Simulation summary

KNaNb2O6 (R3) by r²SCAN+rVV10 → frequency of the softest optical mode at the Brillouin-zone center 70 1/cm, maximum zone-center phonon frequency with LO-TO splitting 927 1/cm
ZrSn6F16 (C2/c) by r²SCAN+rVV10 → frequency of the softest optical mode at the Brillouin-zone center 7 1/cm, maximum zone-center phonon frequency with LO-TO splitting 585 1/cm, minimum eigenvalue of the static dielectric tensor 14.99
In3La3SnTe7 (R3, #146) by r²SCAN+rVV10 → frequency of the softest optical mode at the Brillouin-zone center 40 1/cm, maximum zone-center phonon frequency with LO-TO splitting 151 1/cm
B1 ClLi by r²SCAN+rVV10 → frequency of the softest optical mode at the Brillouin-zone center 208 1/cm, maximum zone-center phonon frequency with LO-TO splitting 409 1/cm
O2Te (P21/c, #14) by r²SCAN+rVV10 → frequency of the softest optical mode at the Brillouin-zone center 62 1/cm, maximum zone-center phonon frequency with LO-TO splitting 778 1/cm, minimum eigenvalue of the static dielectric tensor 7.02
BrLuO3Th (P4/nmm, #129) by r²SCAN+rVV10 → frequency of the softest optical mode at the Brillouin-zone center 43 1/cm, maximum zone-center phonon frequency with LO-TO splitting 603 1/cm, minimum eigenvalue of the static dielectric tensor 9.02
arsenopyrite-type RuSbTe (P21/c, #14) by r²SCAN+rVV10 → frequency of the softest optical mode at the Brillouin-zone center 83 1/cm, maximum zone-center phonon frequency with LO-TO splitting 280 1/cm, mean polar phonon frequency 186 1/cm
SrBi2S4 (R-3m) by r²SCAN+rVV10 → frequency of the softest optical mode at the Brillouin-zone center 30 1/cm, maximum zone-center phonon frequency with LO-TO splitting 292 1/cm, mean polar phonon frequency 77 1/cm
AcGa2 (P6/mmm) by r²SCAN → frequency of the softest optical mode at the Brillouin-zone center 71 1/cm, highest Γ-point phonon frequency without LO–TO splitting 230 1/cm
INTh (P4/nmm, #129) by r²SCAN+rVV10 → frequency of the softest optical mode at the Brillouin-zone center 63 1/cm, maximum zone-center phonon frequency with LO-TO splitting 619 1/cm, mean polar phonon frequency 87 1/cm
CaSnTe2 (R-3m, #166) by r²SCAN+rVV10 → frequency of the softest optical mode at the Brillouin-zone center 60 1/cm, maximum zone-center phonon frequency with LO-TO splitting 215 1/cm
Br2FPd (Immm, #71) by r²SCAN+rVV10 → frequency of the softest optical mode at the Brillouin-zone center 62 1/cm, highest Γ-point phonon frequency without LO–TO splitting 516 1/cm
Be3CuLiMg (R3m, #160) by r²SCAN → frequency of the softest optical mode at the Brillouin-zone center 219 1/cm, highest Γ-point phonon frequency without LO–TO splitting 589 1/cm
MgP4 (P21/c, #14) by r²SCAN+rVV10 → frequency of the softest optical mode at the Brillouin-zone center 131 1/cm, maximum zone-center phonon frequency with LO-TO splitting 492 1/cm
As2Cd2Sr (P-3m1, #164) by r²SCAN+rVV10 → frequency of the softest optical mode at the Brillouin-zone center 63 1/cm, maximum zone-center phonon frequency with LO-TO splitting 204 1/cm
CNaO2Zr2 (P-3m1, #164) by r²SCAN → frequency of the softest optical mode at the Brillouin-zone center 149 1/cm, highest Γ-point phonon frequency without LO–TO splitting 643 1/cm
K2Na3O4Tl (Pnnm, #58) by r²SCAN → frequency of the softest optical mode at the Brillouin-zone center 18 1/cm, highest Γ-point phonon frequency without LO–TO splitting 545 1/cm
zinc-blende CuCl (F-43m) by r²SCAN+rVV10 → frequency of the softest optical mode at the Brillouin-zone center 167 1/cm, maximum zone-center phonon frequency with LO-TO splitting 202 1/cm, mean polar phonon frequency 167 1/cm
B2KO6P (Pna21, #33) by r²SCAN+rVV10 → frequency of the softest optical mode at the Brillouin-zone center 33 1/cm, maximum zone-center phonon frequency with LO-TO splitting 1496 1/cm
Cl2MgO4 (Ccce, #68) by r²SCAN+rVV10 → frequency of the softest optical mode at the Brillouin-zone center -70 1/cm, maximum zone-center phonon frequency with LO-TO splitting 907 1/cm
Br6Hg2Sn (P-1, #2) by r²SCAN+rVV10 → frequency of the softest optical mode at the Brillouin-zone center 13 1/cm, maximum zone-center phonon frequency with LO-TO splitting 240 1/cm
O4Pb2Th (I4/mmm, #139) by r²SCAN+rVV10 → frequency of the softest optical mode at the Brillouin-zone center 61 1/cm, maximum zone-center phonon frequency with LO-TO splitting 537 1/cm, minimum eigenvalue of the static dielectric tensor 11.29
BLi3O3 (P63/m, #176) by r²SCAN+rVV10 → frequency of the softest optical mode at the Brillouin-zone center 140 1/cm, maximum zone-center phonon frequency with LO-TO splitting 1389 1/cm